First-principles data

Q: What does SevenNet-l3i5 (machine-learned potential) give for InSr₃O (Pm3̄m) (-1% (001) biaxial strain) (remark: without LO-TO splitting)?
A: The ω_max(Γ) is 242 cm-1.

Q: What does SevenNet-l3i5 (machine-learned potential) give for Hf3Rh2Cu (P4/mmm) (on the lattice of Hf3Co2Cu) (remark: without LO-TO splitting)?
A: The ω_max(Γ) is 166 cm-1.

Q: What does rVV10 give for SnHfS₄ (P3m1) (uniaxially strained by +3% along [11̄00]) (remark: without LO-TO splitting)?
A: The ω_max(Γ) is 327 cm-1.

Task: estimate the r2SCAN result for Ni₂AlRu₃ (P3m1) (remark: without LO-TO splitting).
Answer: ω_max(Γ) 375 cm-1